Simulation summary

We ran r²SCAN on MgIrH3 [P-3m1] and found that its ΔEf is -0.12 eV per atom.
We ran r²SCAN+rVV10 on PbHf2N3 (lead hafnium nitride) [P-3m1] and found that its density is 11.65 g/cm^3, its cohesive energy (E_coh) is 6.52 eV per atom and its total DOS at the Fermi energy is 0.084 per eV per atom.
We ran r²SCAN on CaZn2P2 [P-3m1] and found that its optical dielectric constant calculated with r2SCAN is 9.65.
When Sr3(SeO3)2Cl2 [C2] is calculated with r²SCAN, the computed bandgap is 4.70 eV.
When PrPdSb (praseodymium palladium antimonide) [P63mc] is calculated with r²SCAN, the modulus of rigidity (G) is 37 GPa and the elastic modulus (E) is 98 GPa.
We ran r²SCAN on BaLu2F8 (barium lutetium fluoride) [C2/m] and found that its ΔEf is -4.38 eV per atom.
As measured, SrPbO3 (perovskite, Pnma) has a density of 7.828 g/cm³ (from unit-cell volume). When SrPbO3 [R3c] is calculated with r²SCAN, the density is 7.63 g/cm^3, the ΔE vs. competing phases is 22 meV atom⁻¹ and the cohesive energy (E_coh) is 4.54 eV per atom.
When K2Lu2SnO6 (potassium lutetium tin oxide) [Cmcm] is calculated with HSE06, the computed bandgap is 4.66 eV.
When Rb3Lu(PO4)2 [P-3] is calculated with HSE06, on the structure from r²SCAN, the high-frequency dielectric constant (HSE06) is 2.60.
When ordered LiCd0.5Zn0.5F3 [R3] is calculated with r²SCAN, the ΔEf is -2.76 eV per atom.
When Ca2BrF2 [I4/mmm] is calculated with optB86b-vdW, the density is 3.14 g/cm^3, the ΔE vs. competing phases is 63 meV atom⁻¹ and the total DOS at the Fermi energy is 0.11 per eV per atom.
When MgCu2-type BaPt2 is calculated with phonons alone in PBEsol, at 300 K, the electron λ_mfp(300 K) is 8.1 nm.